When the monoclinic Pt5Cu7 (010) surface (C2/m) (12.1 Å film) is calculated with HSE06, the average DOS within approximately ±0.2 eV of the Fermi level is 0.334 states/eV per atom. We ran HISS on InBiO2 (P63/mmc) and found that its average DOS within approximately ±0.2 eV of the Fermi level is 0.113 states/eV per atom. We ran HSE06 on the monoclinic Nb2V2C3 (001) surface (C2/m) (14.9 Å film) and found that its average DOS within approximately ±0.2 eV of the Fermi level is 0.354 states/eV per atom. We ran PBEsol on the trigonal CoCu2Al3 (11-20) surface (P3m1) (4.1 Å film) and found that its average DOS within approximately ±0.2 eV of the Fermi level is 0.669 states/eV per atom, its spin polarisation in the vicinity of the Fermi level is -31.52 % and its maximum atom-resolved spin moment is 1.388 μB. We ran r2SCAN on the tetragonal NaAlSi (100) surface (P4/nmm) (10.3 Å film) and found that its average DOS within approximately ±0.2 eV of the Fermi level is 0.126 states/eV per atom. When tetragonal RuRh8 (I4/mmm) is calculated with PBEsol, the average DOS within approximately ±0.2 eV of the Fermi level is 1.097 states/eV per atom, the VRH shear modulus G is 184.2 GPa, the Hill Young's modulus EH is 459.0 GPa, the elastic constant C11 is 565.8 GPa, the elastic constant C12 is 128.3 GPa and the elastic constant C13 is 208.8 GPa. When cubic Sc6Si2C (Fm-3m) is calculated with HSE12s, the average DOS within approximately ±0.2 eV of the Fermi level is 0.865 states/eV per atom. We ran LDA on the monoclinic Cu2In2Sb (100) surface (C2/m) (17.2 Å film) and found that its average DOS within approximately ±0.2 eV of the Fermi level is 0.383 states/eV per atom. We ran HSE06 on ZrNiAl-type LaPdSn and found that its average DOS within approximately ±0.2 eV of the Fermi level is 0.230 states/eV per atom. We ran PBEsol on monoclinic VWGe4 (C2/m) and found that its average DOS within approximately ±0.2 eV of the Fermi level is 0.379 states/eV per atom. We ran HSE06 on the (101) surface of Ti2Ag (I4/mmm) (8.4 Å film) and found that its average DOS within approximately ±0.2 eV of the Fermi level is 0.657 states/eV per atom. When the orthorhombic RuIrO4 (010) surface (Cmmm) (12.6 Å film) is calculated with PBEsol, the average DOS within approximately ±0.2 eV of the Fermi level is 0.569 states/eV per atom. We ran HSE06 on a thin (001)-oriented layer of FeNi2 (about 9 Å thick, with Co for the outermost Fe) and found that its average DOS within approximately ±0.2 eV of the Fermi level is 0.227 states/eV per atom, its spin polarisation in the vicinity of the Fermi level is -17.30 % and its maximum atom-resolved spin moment is 3.334 μB. We ran PBEsol on the orthorhombic manganese tetraboride (010) surface (Pnnm) (10.7 Å film) (remark: doubtful) and found that its average DOS within approximately ±0.2 eV of the Fermi level is 0.331 states/eV per atom and its spin polarisation in the vicinity of the Fermi level is 19.39 %. When the orthorhombic ScGe3 (001) surface (Cmcm) (5.7 Å film) is calculated with HSE06 (remark: doubtful), the average DOS within approximately ±0.2 eV of the Fermi level is 0.458 states/eV per atom. When the hexagonal MnCoGe (11-20) surface (P63/mmc) (6.0 Å film) is calculated with PBEsol, the average DOS within approximately ±0.2 eV of the Fermi level is 0.936 states/eV per atom and the maximum atom-resolved spin moment is 2.777 μB.